Simulation summary

r²SCAN predicts that rhombohedral V₃W₃Sn₂ in R32, No. 155 has an average Bader volume of V of 10.9 Å^3, an average Bader volume of W of 18.6 Å^3 and an average Bader volume of Sn of 18.8 Å^3.
r²SCAN gives tetragonal LaNiPO in P4/nmm, No. 129 an average Bader volume of La of 19.2 Å^3, an average Bader volume of Ni of 12.6 Å^3, an average Bader volume of P of 21.3 Å^3 and an average Bader volume of O of 13.2 Å^3.
r²SCAN gives tetragonal Hf₅MnRu₄ in P4/mmm, No. 123 an average Bader volume of Hf of 13.1 Å^3, an average Bader volume of Mn of 17.0 Å^3 and an average Bader volume of Ru of 20.8 Å^3.
r²SCAN+rVV10 predicts that monoclinic RbGeI₂Br in Cm, No. 8 has an average Bader volume of Rb of 33.5 Å^3, an average Bader volume of Ge of 18.4 Å^3, an average Bader volume of I of 50.4 Å^3 and an average Bader volume of Br of 40.5 Å^3.
r²SCAN gives tetragonal V₂Pd₉Ga in P4/mmm, No. 123 an average Bader volume of V of 10.0 Å^3, an average Bader volume of Pd of 15.8 Å^3 and an average Bader volume of Ga of 12.2 Å^3.
r²SCAN gives orthorhombic Mg₁₄HfAl in Amm2, No. 38 an average Bader volume of Mg of 16.6 Å^3, an average Bader volume of Hf of 65.7 Å^3 and an average Bader volume of Al of 42.7 Å^3.
r²SCAN+rVV10 predicts that CsTl2MgCl5 in Immm has an average Bader volume of Cs of 37.6 Å^3, an average Bader volume of Tl of 32.2 Å^3, an average Bader volume of Mg of 5.4 Å^3 and an average Bader volume of Cl of 31.2 Å^3.
r²SCAN gives Zr5FeBi2 in Pbam an average Bader volume of Zr of 18.1 Å^3, an average Bader volume of Fe of 24.0 Å^3 and an average Bader volume of Bi of 33.2 Å^3.
r²SCAN predicts that cubic Ca₃Cu₆Al₂ in Im3̄m, No. 229 has an average Bader volume of Ca of 14.6 Å^3, an average Bader volume of Cu of 19.4 Å^3 and an average Bader volume of Al of 16.6 Å^3.
r²SCAN+rVV10 predicts that orthorhombic Tl₂U₂Se₅ in Cmce, No. 64 has an average Bader volume of Tl of 31.1 Å^3, an average Bader volume of U of 20.1 Å^3 and an average Bader volume of Se of 29.5 Å^3.
r²SCAN gives tetragonal Sc₂CrAlC in P4/mmm, No. 123 an average Bader volume of Sc of 11.1 Å^3, an average Bader volume of Cr of 15.6 Å^3, an average Bader volume of Al of 28.2 Å^3 and an average Bader volume of C of 14.6 Å^3.
r²SCAN gives tetragonal BaAuAl₃ in I4mm, No. 107 an average Bader volume of Ba of 25.7 Å^3, an average Bader volume of Au of 35.6 Å^3 and an average Bader volume of Al of 17.9 Å^3.
r²SCAN predicts that cubic NbMn₄Ru in F4̄3m, No. 216 has an average Bader volume of Nb of 14.2 Å^3, an average Bader volume of Mn of 11.9 Å^3 and an average Bader volume of Ru of 18.3 Å^3.
r²SCAN predicts that orthorhombic W₃PdB₃ in Cmcm, No. 63 has an average Bader volume of W of 13.2 Å^3, an average Bader volume of Pd of 14.0 Å^3 and an average Bader volume of B of 7.9 Å^3.
r²SCAN gives orthorhombic Mg₂BiH in Pnma, No. 62 an average Bader volume of Mg of 7.1 Å^3, an average Bader volume of Bi of 53.2 Å^3 and an average Bader volume of H of 12.9 Å^3.
r²SCAN+rVV10 gives monoclinic C₃H₅KN₄O₃S in P2₁/c, No. 14 an average Bader volume of K of 19.3 Å^3, an average Bader volume of C of 8.7 Å^3, an average Bader volume of O of 18.0 Å^3, an average Bader volume of N of 13.1 Å^3, an average Bader volume of H of 5.6 Å^3 and an average Bader volume of S of 5.0 Å^3.
r²SCAN+rVV10 gives PtC8H12S4 in P-1 an average Bader volume of Pt of 22.5 Å^3, an average Bader volume of C of 10.0 Å^3, an average Bader volume of H of 6.3 Å^3 and an average Bader volume of S of 25.1 Å^3.
r²SCAN predicts that triclinic MnPd₄Pt₂ in P1, No. 1 has an average Bader volume of Mn of 10.4 Å^3, an average Bader volume of Pd of 15.2 Å^3 and an average Bader volume of Pt of 17.0 Å^3.
r²SCAN predicts that AgRhAsO6 in P-31c has an average Bader volume of Ag of 14.5 Å^3, an average Bader volume of Rh of 10.3 Å^3, an average Bader volume of As of 6.0 Å^3 and an average Bader volume of O of 11.6 Å^3.
r²SCAN gives monoclinic KCeVO₅ in C2/c, No. 15 an average Bader volume of K of 19.9 Å^3, an average Bader volume of Ce of 16.2 Å^3, an average Bader volume of V of 7.7 Å^3 and an average Bader volume of O of 17.9 Å^3.
r²SCAN gives rhombohedral SrCa₂Pd₇B₂ in R3̄m, No. 166 an average Bader volume of Sr of 16.4 Å^3, an average Bader volume of Ca of 14.4 Å^3, an average Bader volume of Pd of 20.4 Å^3 and an average Bader volume of B of 7.6 Å^3.
r²SCAN gives monoclinic Y₆Ag₂N in P2₁/c, No. 14 an average Bader volume of Y of 19.8 Å^3, an average Bader volume of Ag of 41.7 Å^3 and an average Bader volume of N of 16.4 Å^3.
r²SCAN predicts that tetragonal Ni₆PdAl in P4/mmm, No. 123 has an average Bader volume of Ni of 11.9 Å^3, an average Bader volume of Pd of 14.5 Å^3 and an average Bader volume of Al of 5.0 Å^3.
r²SCAN+U gives orthorhombic Fe₂GaO₂(BO₃) in Pbam, No. 55 an average Bader volume of Fe of 9.4 Å^3, an average Bader volume of Ga of 7.1 Å^3, an average Bader volume of B of 1.6 Å^3 and an average Bader volume of O of 12.2 Å^3.